{"formula": "aqueous conversion of [PbCl4(H2O)]²⁻ (roughly square pyramidal, singlet) to [PbCl4]²⁻ (seesaw, singlet)", "case": "water gained or lost referenced to the liquid", "xc": "LC-ωPBE-D3(BJ)/SMD//B3LYP-D4 with no outer waters", "remark": "not checked against measurements", "ΔG°(25 °C) [kJ/mol]": -26.2}